Simulation summary

Within r²SCAN, MgCdZnSe3 (space group No. 156) is found to have a mean electron mass of 0.14 electron masses. Fe4Ni (space group R-3m) was studied in r²SCAN, where its net moment equals 2.4 μB per atom. In the lab, Fe0.8Ni0.2 (alloy) shows a saturation moment per atom of 2.22 μB. CrCoBr4 (space group No. 65) (under 4 GPa) was studied in PBEsol, where its volume equals 21 Å³ per atom. Within LDA, ordered ZrSe0.5Te1.5 (space group No. 156) (+1% biaxial strain parallel to (0001)) is found to have a volume of 27 Å³ per atom. Within PBEsol, TiHfCN (space group No. 123) is found to have a density of states within about 0.2 eV of the Fermi level of 0.292 states/eV per atom and a mean Fermi velocity of 6.734 10⁵ m/s. SiC (space group P63/mmc) was studied in LDA (remark: doubtful: it includes the strain energy of another functional's geometry), where its energy of formation equals 0.5 eV per atom. In experiments on SiC (phase not stated), the formation enthalpy is -65.3 kJ/mol (298 K, marked uncertain). ordered ZnS0.5Se0.5 (space group No. 156) (biaxially strained by +1% in the (0001) plane, cell otherwise fixed) was studied in HSE06@PBE, where its calculated band gap equals 2.3 eV. ordered Sr0.5Ca0.5NbO3 (space group No. 123) was studied in PBE, where its energy of formation equals -2.8 eV per atom. Within PBEsol, C15 YRh2 is found to have a lattice constant a of 7.447 Å, a density of 9.478 g/cm³, a mean distance to the nearest neighbour of 2.785 Å, a shortest distance from Y to its first shell of neighbours of 3.088 Å and a longest distance from Y to its first shell of neighbours of 3.225 Å. In the lab, it shows a = 7.459 Å (C15 Cu2Mg type). Within HSE06, ordered Cd0.375Hg0.375Zn0.25Se (space group No. 35) is found to have a calculated smallest direct gap of 1.052 eV. Within PBE, Ta3VO10 (space group Amm2) (on the lattice of Ta3NbO10) (remark: doubtful) is found to have a mean electron mass of 2.10 electron masses. Within PBE, Ba2TiSnO6 (space group No. 123) (-3% biaxial strain parallel to (001)) is found to have a mean in-plane stress, positive in tension of -10.32 GPa. Within PBEsol, SrZnF4 (space group No. 36) is found to have a shear modulus (Hill average) of 26.66 GPa, a Young's modulus (Hill average) of 71.02 GPa, a Poisson's ratio (Hill average) of 0.332, a longitudinal speed of sound in a polycrystal of 4.778 km/s and a transverse speed of sound in a polycrystal of 2.396 km/s. Within LAK, Mn3SO6 (space group No. 146) (remark: doubtful: it includes the strain energy of another functional's geometry) is found to have an energy of formation of -1.6 eV per atom. Within PBE+D3(BJ), ordered In0.25Al0.75As (space group No. 38) is found to have a calculated band gap of 1.0 eV. Within PBEsol+D3(BJ)-ATM, LiZrNbAg (space group Pmm2) (-1% biaxial strain in the (100) plane) (remark: doubtful) is found to have an energy relative to the unstrained cell of 1.912 meV/atom.